SbSi$_3$N$_3$ [P6$_3$mc], (10$\bar{1}$0) surface plane by r²SCAN -> IE (semilocal DFT) 5.40 eV
Cd(OH)F [P6$_3$mc], (10$\bar{1}$0) surface plane, atoms: as cut by r2SCAN+rVV10 -> IE (semilocal DFT) 7.98 eV, χ (semilocal DFT) 5.39 eV